DFT results

## tetragonal strontium titanium oxide, missing strontium atom, charge -1, spin 1/2, about C1 symmetry, nucleus: Sr with 12 O at 2.63 to 2.88 Å, 2.78 Å from the atom with the most spin
HSE06 results
remark: this charge is never the stable one; some of the distortion may be the host's own; the isotropic part lacks core polarization
isotropic hyperfine interaction constant A_iso for ⁸⁷Sr: 1.24 MHz
⁸⁷Sr anisotropic hyperfine coupling b (A∥ = a + 2b): -0.03 MHz